DFT results

Q: What does HSE06 give for C15H18Cl2O3 in P-1?
A: The theoretical band gap is 5.17 eV.

Q: What does HSE06 give for lithium copper cobalt oxide (Li2CuCo2O6) in C2/m?
A: The sizes of the largest moments within atomic spheres (Cu) is 0.52 μB and the sizes of the largest moments within atomic spheres (O) is 0.14 μB.

Q: What does r2SCAN give for CeCm4O10 in I4/mmm?
A: The permittivity at 633 nm (ε1) is 5.3 and the permittivity at 633 nm (ε2) is 2.9.

Task: estimate the r2SCAN result for intermetallic Ga6Al5 in C2/m.
Answer: states at the Fermi level 0.36 per eV per atom